{"compound": "methylated a-SiO2 slab modeling SiOCH, bearing 2.8 Si-CH3 groups and 1.4 OH groups per nm²", "system": "reaction O-H* + MoCp2H2 → O-MoH2(C5H5)* + CpH (MoCp2H2 = bis(cyclopentadienyl)dihydridomolybdenum), 1.45 nm² cell, gas at 10 Pa", "method": "transition-state theory on ωB97M-V//r2SCAN+rVV10", "remark": "not checked against measurements; one patch of a glass that a learned potential made; the slab may have a lower form", "Arrhenius activation energy for product desorption into the gas phase at 250 °C [eV]": 1.16, "lg(k_des/s⁻¹) for gaseous product desorption, T = 250 °C": 7.9}
{"compound": "NH2/NH-terminated amorphous Si3N4 (4.3 NH2/nm², 4.3 NH/nm²)", "system": "reaction C6H5S* + H* → PhSH at a full inhibitor layer of benzenethiol (bound by PhSH + NH2* → C6H5S* + NH3; 3.4 per nm²), 1.16 nm² cell", "method": "transition-state theory on r2SCAN+rVV10", "remark": "this method missed its lab check on layers' densities and losses; its edge-sharing tetrahedra may be unusually reactive; one patch of a glass that a learned potential made; the slab has a lower form; with estimated vibrations", "Arrhenius activation energy for product desorption into the gas phase at 250 °C [eV]": 0.72, "log10(ν_des / s⁻¹) of the gaseous product at 250 °C": 16.8, "lg(k_des/s⁻¹) for gaseous product desorption, T = 250 °C": 9.9}